DFT results

Formula & Symmetry & Case & Method & Remark & Surface energy σ [J m⁻²] \\
\hline
(110)-oriented Ag$_2$Ta$_3$ surface & I4/mmm, no. 139 & slab thickness = 4.7 Å & r2SCAN+SOC & doubtful: it includes the strain energy of another functional's geometry & 1.91 \\